- non-crystalline InGaZnO4 formed by cooling at 3 kelvin per picosecond, O atom (bonded to 1 In, 1 Ga and 2 Zn at 1.88 to 2.57 Å), defect-free, quenched sample 8: r2SCAN with semicore states (remark: such values missed their lab check; a learned potential made the glass) ¹⁷O quadrupolar coupling constant C_Q 3.89 MHz
- amorphous oxide with a metal composition of In:Ga:Zn = 2:1:2, O atom (of a hydroxyl; neighbours Ga at 1.91 Å (which has 4 O), Zn at 2.08 Å (5 O), In at 2.57 Å (6 O); H at 0.997 Å; 1.0 Å from the defect) at interstitial H (charge +1; as a hydroxyl; nearest metals Ga at 2.3 Å, Ga at 2.5 Å, Zn at 2.7 Å, Ga at 3.3 Å and In at 3.3 Å): HSE06 on r2SCAN geometries (remark: such values missed their lab check; a learned potential made the glass; includes a lasting rearrangement of the glass) ¹⁷O quadrupolar coupling constant C_Q -4.48 MHz, quadrupole asymmetry parameter η 0.63
- amorphous In-Ga-Zn oxide (In:Ga:Zn = 1:1:4), O atom (bonded to 2 In and 2 Zn at 1.99 to 2.17 Å), defect-free, quenched sample 4: r2SCAN with semicore states (remark: such values missed their lab check; a learned potential made the glass) ¹⁷O quadrupolar coupling constant C_Q 2.36 MHz
- amorphous In-Zn oxide (In:Zn = 1:3), O atom (bonded to 2 In and 2 Zn; 2.70 Å from the defect) at an O vacancy (charge 0; the missing O was bonded to 3 In and 1 Zn; nearest metals In at 2.0 Å, In at 2.0 Å, In at 2.7 Å, Zn at 2.7 Å and Zn at 2.9 Å): HSE06 on r2SCAN geometries (remark: such values missed their lab check; a learned potential made the glass; it may ionize in a larger cell) ¹⁷O quadrupolar coupling constant C_Q -2.18 MHz